pair of neutral Sn and Hf atoms in vacuum, lowest electronic state found, unrestricted calculation by scalar-relativistic r2SCAN => net number of unpaired spins (0.9 Å apart) 2, net number of unpaired spins (1 Å apart) 2, net number of unpaired spins (1.1 Å apart) 2, net number of unpaired spins (1.2 Å apart) 2, net number of unpaired spins (1.3 Å apart) 2, net number of unpaired spins (1.4 Å apart) 2
pair of neutral H and K atoms in vacuum, lowest electronic state found, unrestricted calculation by scalar-relativistic r2SCAN => net number of unpaired spins (1.4 Å apart) 0.00, net number of unpaired spins (1.5 Å apart) 0.00, net number of unpaired spins (1.6 Å apart) 0.00, net number of unpaired spins (1.8 Å apart) 0.00
pair of neutral Cr and Ag atoms in vacuum, lowest electronic state found, unrestricted calculation by scalar-relativistic r2SCAN => net number of unpaired spins (2.2 Å apart) 5, net number of unpaired spins (2.4 Å apart) 5
an isolated pair of neutral Ru and Sb atoms, lowest electronic state found, spin-unrestricted by scalar-relativistic r2SCAN (remark: spin-contaminated, so the true ground state's may differ) => net number of unpaired spins (2.2 Å apart) 1